Simulation summary

the study of doping limits (r2SCAN+rVV10, against HSE06's band edges) predicts that Hg3BeSe4 (P-43m) has an E_CBM − E_pin for n-type doping of -0.31 eV, an E_F − E_V at the p-type doping limit of -0.11 eV and a lower of the n-type and p-type doping limits of -0.31 eV.
r2SCAN+rVV10 predicts that tetragonal CaLa2Te4 (I-42d) has a crystal density of 6.11 g cm⁻³, a decomposition energy ΔE_d (compound minus competing phases) of 20 meV per atom and a cohesive energy of 4.81 eV/atom.
HSE06 gives triclinic Cd3CrHg8Te12 (P1) a theoretical energy gap of 0.29 eV.
r2SCAN+rVV10 gives PbAc4Te3 (I4/mmm) a ΔH_f of -1.59 eV/atom.